First-principles data

formula; system; functional; remark; H-Si distance at the transition state (a bond that the reaction forms) [Å]; S-H distance at the transition state (a bond that the reaction breaks) [Å]; lower bound on the transition state's imaginary frequency [cm-1]
otherwise uncovered Si0.5Ge0.5(001)-2×1, commensurate with the silicon lattice at −2.0% strain; "reaction SH* → S* + H* (decomposition of an adsorbed fragment; the group's H moves to a surface Si atom that is two bonds from its site) at the two atoms of one dimer (Si-SH and Si-H), lateral cell area of 2.36 nm²"; r²SCAN+rVV10; "one random arrangement of the alloy; the reference surface relaxed to a lower form"; 1.65; 1.92; 689